Computed values

According to DFT-HSE06, Pd3PtPb4 (space group Pm) has a density of states within about 0.2 eV of the Fermi level of 0.285 states/eV per atom.
According to MS-B86bl, Sc2N (space group P-3m1) has a density of states within about 0.2 eV of the Fermi level of 0.883 states/eV per atom and a mean Fermi velocity of 2.483 10⁵ m/s.